DFT results

Q: What does r²SCAN give for an In atom (bonded to 5 O at 2.07 to 2.24 Å) in amorphous indium gallium zinc oxide with an atomic ratio of In:Ga:Zn = 3:2:1 (pristine structure from quench run 7) (remark: such values missed their lab check, which had only other elements; a learned potential made the glass)?
A: The quadrupole coupling C_Q of ¹¹⁵In is 348 MHz and the field-gradient asymmetry η is 0.83.

Task: estimate the PBEsol ΔSCF on r²SCAN geometries result for a Sc dopant on an Al site adjacent to an O dopant on a N site in wurtzite aluminum nitride (charge +1, atom: N with 3 Al at 1.87 to 1.88 Å and 1 Sc at 2.02 Å, 2.0 Å from the defect) (remark: such values missed their lab check).
Answer: core-level N 1s binding-energy shift (relative to the perfect crystal) 0.18 eV

Task: estimate the HSE06 result for a P dopant on a C site adjacent to a Mg dopant on a Si site in 4H-silicon carbide (space group P63mc) (4H polytype, charge +2, spin 3/2, on the quasi-cubic site of C and the quasi-cubic site of Si, about C3v symmetry, nucleus: Si with 4 C at 1.85 to 1.88 Å, 1.85 Å from the atom with the most spin, mean of 6 alike) (remark: the isotropic part lacks core polarization).
Answer: principal ²⁹Si hyperfine value (smallest in size) 10.1 MHz, principal ²⁹Si hyperfine value (middle in size) 10.5 MHz and principal ²⁹Si hyperfine value (largest in size) 10.8 MHz

Task: estimate the LAK on r²SCAN geometries result for an O atom (neighbours Ga at 1.93 Å (which has 4 O), Ga at 1.93 Å (4 O), Zn at 1.99 Å (4 O), Zn at 2.16 Å (4 O); 1.76 Å from the defect) at an O vacancy (charge +2; the missing O was bonded to 1 In, 1 Ga and 2 Zn; nearest metals Ga at 2.0 Å, Zn at 2.1 Å, Zn at 2.5 Å, In at 2.7 Å and Ga at 3.5 Å) in amorphous indium gallium zinc oxide with an atomic ratio of In:Ga:Zn = 1:3:2 (remark: such values missed their lab check; a learned potential made the glass; includes a lasting rearrangement of the glass).
Answer: quadrupole coupling C_Q of ¹⁷O -3.49 MHz and field-gradient asymmetry η 0.80

Task: estimate the r²SCAN-D4//ωB97X-D3(BJ) result for gas-phase silyl group transfer between NiCl2 and SiHCl3 producing Ni(SiCl3)Cl and HCl (remark: not checked against measurements; the saddle lies below the separated products).
Answer: activation enthalpy at 298 K (from separated reactants, triplet path) 78.1 kJ/mol

Q: What does LAK on r²SCAN geometries give for an O atom (bonded to 1 In and 2 Ga; to 1 In and 3 Ga without the defect; 2.88 Å from the defect) at interstitial H (charge +1; as a hydroxyl; nearest metals Ga at 2.5 Å, In at 2.6 Å, Ga at 2.6 Å, Ga at 2.7 Å and In at 2.8 Å) in amorphous InGaO_x (In/Ga = 1/5) (remark: such values missed their lab check; a learned potential made the glass)?
A: The quadrupole coupling C_Q of ¹⁷O is 3.42 MHz.

Task: estimate the r²SCAN+rVV10 result for the reaction O-GaEt2* + O3 → O-GaEt(OOOEt)* (oxidant's insertion; following O-H* + GaEt3 → O-GaEt2* + C2H6; the grafted Ga is bonded to one O and one OH of the surface) on hydroxylated β-Ga2O3(010), with 5.8 terminal OH and 5.8 bridging OH per nm² (1.37 nm² cell).
Answer: length of the new Ga-O bond in the product 1.91 Å and length of the new C-O bond in the product 1.45 Å

Q: What does r²SCAN+rVV10 give for a short-circuited Pt(111)/wurtzite Al0.67Sc0.33N(0001)/Pt(111) capacitor (8 cation planes thick, ordered alloy with zigzag chains of the rarer cation, fcc Pt strained to fit the film, single domain, with In in place of all the outermost cations at its top interface, polarized away from the top interface) (remark: not checked against measurements)?
A: The mean out-of-plane polar cation-anion offset in the bulk is 0.50 Å.

Task: estimate the optB88-vdW//rev-vdW-DF2 result for Ru(acac)2(CO)2 adsorbed on Al-terminated RuAl(100) precovered with 14.9 Al per nm² (1.61 nm² cell, acac: acetylacetonate) (remark: the same calculation in rev-vdW-DF2 missed its lab check on clean surfaces; the program warned about an electronic state; an adsorbed state may be short-lived; the layer is metastable).
Answer: adsorption energy (negative if bound) -1.79 eV

Q: What does PBE0-D3(BJ)/SMD//B3LYP-D4 give for the reaction S(O)2(OH)(OOH) + Ge(OH)2(GeH3)2 → H2SO4 + Ge(OH)2(GeH3)(OGeH3) in aqueous solution (undissociated solutes at 1 mol L⁻¹ in pure water, no explicit solvent molecules) (remark: checked against only a few measurements)?
A: The Gibbs energy of reaction at 25 °C is -384.2 kJ/mol.

Task: estimate the r²SCAN result for an O atom (bonded to 2 In and 1 Ga at 1.86 to 2.21 Å) in amorphous InGaO_x (In/Ga = 2/1) (pristine structure from quench run 5) (remark: such values missed their lab check; a learned potential made the glass; the sign means little, as η is near 1).
Answer: quadrupole coupling C_Q of ¹⁷O 5.33 MHz and field-gradient asymmetry η 0.90

Task: estimate the r²SCAN+rVV10 result for the band of the C-C stretch of CH bonded to two C (the 2nd highest in wavenumber of 4 such; one mode per cell) at the reacting site after the step aniline → NHPh* + H* (aniline dissociates at a bond to H) on uncovered (0001) face of cobalt (cell area 0.8 nm²) (remark: the product may have lower forms).
Answer: mean length of the stretching bonds 1.436 Å, Cartesian force constant between the bond's two atoms (along the bond) 25.1 eV/Å² and share of the named motion in the band 69 %

Task: estimate the HSE06 result for an O atom (bonded to 3 Si at 1.75 to 1.87 Å; 1.7 Å from the defect's centre; 4.4 Å into the amorphous SiO2 from the interface) at an O vacancy (charge +2; 5.7 Å into the amorphous SiO2 from the interface) in a stack of orthorhombic-phase (100) Hf0.5Zr0.5O2 on top of a-SiO2 (remark: one small model of the interface; the alloy is an ordered stand-in; includes a wider rearrangement of the stack).
Answer: intrinsic-atomic-orbital (IAO) charge of O (ground state) -0.84 e

Task: estimate the HSE06 result for a Co dopant on a Nb site in B-niobium(V) oxide (space group C2/c) (chemical potentials referenced to the elemental phases) (remark: an unsure finite-size correction; a hybrid suits this metal reservoir poorly; not checked against measurements).
Answer: formation energy with Fermi level at valence band top (charge +5) 3.38 eV

Q: What does r²SCAN+rVV10 give for a shorted capacitor of wurtzite Al0.67Sc0.33N (0001) between Mo(110) electrodes (8 cation planes thick, ordered alloy with zigzag chains of the rarer cation, bcc Mo strained to fit the film, abrupt single-domain model, polarized from bottom to top, with one N moved from the film's outermost layer into the electrode at the top interface, one per 83 Å², neutral cell, planes counted from the interface that the polarization points away from) (remark: not checked against measurements)?
A: The mean cation Bader charge in cation plane 7 is 2.22 e and the mean cation Bader charge in cation plane 8 is 1.83 e.

Q: What does DD-r²SCAN give for a H interstitial adjacent to a Si dopant on a Hf site in monoclinic hafnia (space group P21/c) (M_tot = 1 μ_B at q = 0, M_tot = 0 μ_B at q = -1) (remark: one charge is never the lowest (negative U); such values missed their lab check)?
A: The vertical emission energy if radiative (electron capture at charge 0) is 0.82 eV and the vertical photoionization energy (electron release from charge -1) is 6.05 eV.